Computed values

compound  symmetry  theory  result
Ta6W5Fe  Immm, #71  r2SCAN meta-GGA  V/N 16 Å³ per atom
RuRh5Pt6  Immm, #71  r2SCAN meta-GGA  maximum ρλ over the transport axes 7.88 ×10⁻¹⁶ Ω m²
BaEuMgTe3  Cmcm, #63  r2SCAN+rVV10  mean atoms-in-molecules (AIM) basin volume for Ba 29.8 Å³; mean atoms-in-molecules (AIM) basin volume for Eu 21.6 Å³; mean atoms-in-molecules (AIM) basin volume for Mg 7.2 Å³; mean atoms-in-molecules (AIM) basin volume for Te 51.2 Å³
CaLa8Co2  C2/m  r2SCAN meta-GGA  magnetic moment 0.0 μ_B/atom
LaCo4Ga  P6/mmm, #191  r2SCAN meta-GGA  electron occupation of the 5d subshell per lanthanum atom 2.5; La 5d-band center vs. EF (occupied states) -2.74 eV; electron occupation of the 4f subshell per lanthanum atom 0.2; La 4f-band center vs. EF (occupied states) -1.89 eV; electron occupation of the 3d subshell per cobalt atom 7.7; Co 3d-band center vs. EF (occupied states) -2.58 eV
Li2CeCl6  P-31c, #163  r2SCAN+rVV10 shifted to the HSE06 gap  threshold energy for direct absorption of 1 per micrometer 3.40 eV; calculated absorption threshold measured from the band-gap energy 0.18 eV; threshold energy for direct absorption of 10 per micrometer 3.46 eV; absorption coefficient at 589 nm from direct transitions 0.00 per μm; theoretical maximum power conversion efficiency of a 0.5 μm thick solar cell from direct absorption 1.8 %
Th2N2Se  P-3m1, #164  r2SCAN meta-GGA  average electron effective mass 0.62 m₀
Cu3TiO4  P2/m  r2SCAN+U  C11 144 GPa; C12 67.2 GPa; C13 120 GPa; C22 273 GPa; C23 125 GPa; C33 447 GPa
Ba2AgGe3  Fddd, #70  r2SCAN meta-GGA  V/N 28 Å³ per atom
Ba3Fe2O5Te  P4/mmm, #123  r2SCAN meta-GGA  mean atoms-in-molecules (AIM) basin volume for Ba 23.2 Å³; mean atoms-in-molecules (AIM) basin volume for Fe 9.2 Å³; mean atoms-in-molecules (AIM) basin volume for O 13.2 Å³; mean atoms-in-molecules (AIM) basin volume for Te 42.5 Å³
ScTi2Zn6  P6/mmm  r2SCAN meta-GGA  PDOS(EF) of scandium 3d orbitals per eV per atom of Sc 1.09; PDOS(EF) of titanium 3d orbitals per eV per atom of Ti 1.20; PDOS(EF) of zinc 3d orbitals per eV per atom of Zn 0.017
Cs3Li2YBr9  P-3m1, #164  r2SCAN+rVV10  V/N 32 Å³ per atom